Computed values

When In2Ga3P5 (space group R3m) is calculated with GGA-PBEsol, the hole mass (harmonic mean over directions) is 0.203 m_e. We ran GGA-PBE on a sheet of CdHgBr4 (+0.8% uniaxial strain in its plane, at right angles to a shortest lattice vector) (remark: doubtful) and found that its hole mass (harmonic mean over directions) is 1.008 m_e.